Calculated properties

r2SCAN+U fit to orders run on FrFeF3 (space group #15), transition: Curie finished: paramagnetic Curie temperature θp by total-energy mapping of magnetic orders = 58 K
r2SCAN fit to orders run on CdNiVO4 (space group Imma), transition: Curie finished: paramagnetic Curie temperature θp by total-energy mapping of magnetic orders = 79 K, magnon bandwidth W from a fit to the energies of magnetic configurations = 88 meV, spin-wave stiffness D from energy mapping = 30 meV Å²